r2SCAN gives TaCr2Mn in F-43m a lattice constant a of 5.886 Å, a density of 11.07 g/cm³, a mean distance to the nearest neighbour of 2.549 Å, a shortest distance from Cr to its first shell of neighbours of 2.549 Å and a longest distance from Cr to its first shell of neighbours of 2.549 Å.

r2SCAN+D3(BJ) predicts that Sb2Se2Te in R-3m has a lattice constant a of 4.112 Å, a lattice constant c of 29.49 Å, a density of 6.104 g/cm³, a mean distance to the nearest neighbour of 2.874 Å, a shortest distance from Sb to its first shell of neighbours of 2.807 Å and a longest distance from Sb to its first shell of neighbours of 3.141 Å. Experiment gives it a = 4.115 Å (tetradymite type).

r2SCAN predicts that β-Sn (+0.5% [001] uniaxial strain) has a lattice constant a of 5.857 Å, a lattice constant c of 3.221 Å, a density of 7.135 g/cm³, a mean distance to the nearest neighbour of 3.037 Å, a shortest distance from Sn to its first shell of neighbours of 3.037 Å and a longest distance from Sn to its first shell of neighbours of 3.221 Å. When unstrained Sn (bct, I41/amd) is measured, a = 5.83, c = 3.18 Å (293 K). When unstrained Sn (white tin, I41/amd) is measured, the density is 7.28 g/cm³ (293 K).

r2SCAN predicts that VWRhPt in Pmmm has a lattice constant a of 3.793 Å, a lattice constant b of 3.849 Å, a lattice constant c of 3.916 Å, a density of 15.47 g/cm³ and a mean distance to the nearest neighbour of 2.702 Å.